- bromine-modified germanium (100) (starting surface: clean, p(2×2) asymmetric dimers, amount added: 6.3 atoms/nm²), recoil ejection of GeBr from the surface, outward momentum normal to the surface imparted to the entire GeBr moiety, attached via 3 Ge–Ge bonds with its Ge lying 2.18 Å beneath the topmost atom, 1.28 nm² simulation cell, 0 K: r2SCAN molecular dynamics (remark: not checked against measurements) outward E_kin of GeBr after escape (estimate for 7.012 eV recoil) 0.21 eV